{"compound": "Cs3 F2 O6 Tl1 V2", "space_group": "P-3m1", "method": "G0W0@r2SCAN, before the exciton", "calculated QP gap E_g (G₀W₀, no e–h interaction) [eV]": 6.17}
{"compound": "KAs4O6I", "space_group": "P6/mmm", "method": "G0W0@r2SCAN, before the exciton", "calculated QP gap E_g (G₀W₀, no e–h interaction) [eV]": 4.59}
{"compound": "elpasolite Cs2LiLuCl6", "method": "G0W0@r2SCAN, before the exciton", "calculated QP gap E_g (G₀W₀, no e–h interaction) [eV]": 8.52}
{"compound": "ordered Mg0.5Hg0.5O", "space_group": "R-3m", "method": "G0W0@r2SCAN, before the exciton", "calculated QP gap E_g (G₀W₀, no e–h interaction) [eV]": 3.50}